{"compound": "ordered Mg₀.₇₅Zn₀.₂₅Se", "space_group": "I4̄2m", "method": "SevenNet-0 (machine-learned potential)", "bulk modulus [GPa]": 49}
{"compound": "Ge1 Ru2 Si1 Y1", "space_group": "I4mm", "method": "DFT (PBEsol)", "bulk modulus [GPa]": 156}
{"compound": "Bi1 Cs1 Li2", "space_group": "Pmmn", "method": "HSE06 hybrid DFT", "bulk modulus [GPa]": 15}
{"compound": "Cr1 W2", "space_group": "C2/m", "method": "DFT (PBEsol)", "bulk modulus [GPa]": 303}
{"compound": "Al1 B1 In4 Ir4", "space_group": "C2/m", "method": "HSE06 hybrid DFT", "bulk modulus [GPa]": 162}
{"compound": "Ir1 Nb1 Zn1", "space_group": "Cmcm", "method": "DFT (PBEsol)", "bulk modulus [GPa]": 219}
{"compound": "Pd1 Zr2", "space_group": "I4/mcm", "method": "PET-MAD-S 1.6 (machine-learned potential)", "bulk modulus [GPa]": 115}
{"compound": "Hf2 O1 Se1", "space_group": "P6₃/mmc", "method": "SevenNet-0 (machine-learned potential)", "remark": "doubtful: it relaxed to a cell whose proportions differ from the given one's by over 8%", "bulk modulus [GPa]": 181}
{"compound": "Ag4 Nb1", "space_group": "I4/m", "method": "PET-OMat-S (machine-learned potential)", "bulk modulus [GPa]": 111}
{"compound": "Sc1 Se1", "space_group": "P6̄m2", "method": "DFT (PBEsol)", "bulk modulus [GPa]": 90}
{"compound": "Au4 La1 Pd1", "space_group": "F4̄3m", "method": "DFT (PBEsol)", "bulk modulus [GPa]": 137}
{"compound": "Mo1 Rh3 Ru3 Ta1", "space_group": "P6̄m2", "method": "DFT (PBEsol)", "bulk modulus [GPa]": 308}
{"compound": "Be2 Cd3 Te5", "space_group": "I4̄m2", "method": "DFT (PBEsol)", "bulk modulus [GPa]": 48}
{"compound": "Al4 Fe1 Mn3", "space_group": "P4/mmm", "method": "DFT (PBEsol)", "bulk modulus [GPa]": 161}
{"compound": "Al3 Ru1 Ta2", "space_group": "P6₃/mmc", "method": "MACE-MPA-0 (machine-learned potential)", "bulk modulus [GPa]": 182}
{"compound": "Er1 I6 K2 Rb1", "space_group": "R3", "method": "SevenNet-l3i5 (machine-learned potential)", "bulk modulus [GPa]": 6}
{"compound": "ordered Sc₀.₂₅Ga₀.₅Al₀.₂₅N", "space_group": "P2/m", "method": "DFT (PBEsol)", "bulk modulus [GPa]": 230}
{"compound": "Ag2 Au1 Pt1", "space_group": "P6̄m2", "method": "DFT (PBEsol)", "bulk modulus [GPa]": 171}
{"compound": "ordered CaMg₂Te₂.₅S₀.₅", "space_group": "C2/m", "method": "DFT (PBEsol)", "bulk modulus [GPa]": 49}
{"compound": "Cu1 Ga2 Sn1 Sr1", "space_group": "Imm2", "method": "SevenNet-l3i5 (machine-learned potential)", "bulk modulus [GPa]": 54}
{"compound": "Ag1 Cu1 Se2 Si1 Te2 Zn1", "space_group": "P1", "method": "HISS", "bulk modulus [GPa]": 55}
{"compound": "Fe3 Hf2 Ru3 Sn3 Ti1", "space_group": "Imm2", "method": "SevenNet-0 (machine-learned potential)", "bulk modulus [GPa]": 152}
{"compound": "MgHgZnS3", "space_group": "P3m1", "method": "DFT (PBEsol)", "bulk modulus [GPa]": 64}
{"compound": "Ba3Br5Cl", "space_group": "Amm2", "method": "DFT (PBEsol)", "bulk modulus [GPa]": 33}
{"compound": "Co1 Ru1 Sc4", "space_group": "I422", "method": "DFT (PBEsol)", "bulk modulus [GPa]": 98}
{"compound": "Al2 C1 S1", "space_group": "P4̄m2", "method": "DFT (PBEsol)", "bulk modulus [GPa]": 118}
{"compound": "ordered In₀.₆Ga₀.₄P", "space_group": "I4̄m2", "method": "GFN1-xTB (tight binding)", "bulk modulus [GPa]": 72}
{"compound": "Cl2 F2 Pb1 Rb2", "space_group": "I4/mmm", "method": "DFT (PBEsol)", "bulk modulus [GPa]": 25}
{"compound": "O6 Pb1 Sr1 Te1", "space_group": "P312", "method": "DFT (PBEsol)", "bulk modulus [GPa]": 86}
{"compound": "C4 V3 Zr1", "space_group": "Pmmm", "method": "DFT (PBEsol)", "bulk modulus [GPa]": 288}
{"compound": "Mo3 N4 Ta1", "space_group": "P3̄m1", "method": "MACE-MPA-0 (machine-learned potential)", "bulk modulus [GPa]": 420}
{"compound": "Cd2SnS2Se", "space_group": "P3m1", "method": "DFT (PBEsol)", "bulk modulus [GPa]": 72}